DFT results

1. orthorhombic B4 Mn1 Nb1 Ta1 (Imm2, #44), (010)-oriented surface, 4.8 Å thick: PBEsol density of electronic states g(E) within roughly 0.2 eV on either side of the Fermi level 0.695 states/eV per atom, spin polarisation near the Fermi level 3.32 %, largest local spin magnetic moment μ_spin 2.431 μB
2. tetragonal Al4 Co4 Ir2 Ni1 Pt1 Ti4 (I-42m, #121): N12 magnetic moment per atom 0.2 μB/atom
3. rhombohedral Al3 Ga2 In1 P6 (R3, #146): r2SCAN E_form -0.6 eV/atom
4. tetragonal Ca1 Ir3 Ti2 (P4/mmm, #123), neutral interstitial calcium, 54 atoms/cell: r2SCAN (remark: doubtful) density of electronic states g(E) within roughly 0.4 eV on either side of the Fermi level 0.471 states/eV per atom
5. WSi2C3 (P3m1), neutral C vacancy (next to 4 Si), 24-atom cell, from the pure elements: LDA (remark: doubtful: it includes the strain energy of another functional's geometry) E_form 2.0 eV
6. rhombohedral B2 S4 Sr1 (R-3, #148), phosphorus at the sulfur position (2-fold site), 1 of 24 replaced: r2SCAN theoretical maximum gap around the Fermi energy 1.668 eV, theoretical ε(lowest unoccupied) − ε(highest occupied) 0.843 eV
7. tetragonal Hf1 N4 Ti1 Zr2 (P4mm, #99): mBEEF density of electronic states g(E) within roughly 0.4 eV on either side of the Fermi level 0.369 states/eV per atom
8. rhombohedral Ba2 La1 O6 Ru1 (R-3, #148), titanium at the barium position, 1 of 8 replaced: PBEsol+DMFT (remark: not the ground state) largest local d moment surviving at long times in the paramagnet 2.477 μB, largest instantaneous d-electron local moment 2.768 μB
9. RuN2 (Pnnm), (100) surface, 8.1 Å film: TM (remark: doubtful: it includes the strain energy of another functional's geometry) surface formation energy 2.7 J m-2
10. tetragonal Pd12 Ti3 Zr1 (P4/mmm, #123), neutral palladium-site vacancy (site 4 of 5), 32-atom cell, chemical potentials of the pure elements: HSE06 (remark: doubtful: it includes the strain energy of another functional's geometry) E_form 2.5 eV
11. rhombohedral Ga1 Rh1 Sr2 (R3m, #160), lithium at the gallium position, 1 of 7 replaced: r²SCAN+SOC (remark: doubtful: it includes the strain energy of another functional's geometry) substitutional energy 1.3 eV
12. Ir1 Rh3, thin (111)-oriented layer, roughly 11 angstroms thick: PBEsol electron work function 5.4 eV
13. hexagonal Ga1 O3 Sc1 (P63/mmc, #194), neutral interstitial oxygen, 30-atom cell, chemical potentials of the pure elements: PBEsol E_form 0.3 eV
14. MgZn2-type YbCd2, (10-10)-oriented surface, 10.2 Å thick: r2SCAN average distance from each atom to its closest neighbor 3.059 Å, film thickness measured between the outermost atomic centers 9.050 Å, smallest interatomic separation 2.886 Å
15. tetragonal Mg4 Se5 Zn1 (I-4m2, #119), (100)-oriented surface, 4.1 Å thick: HSE06 average distance from each atom to its closest neighbor 2.457 Å, film thickness measured between the outermost atomic centers 3.361 Å, smallest interatomic separation 2.371 Å
16. tetragonal Co1 Cu4 Ni3 (P4mm, #99), lithium at the copper position (site 2 of 3), 1 of 16 replaced: PBEsol substitutional energy -0.1 eV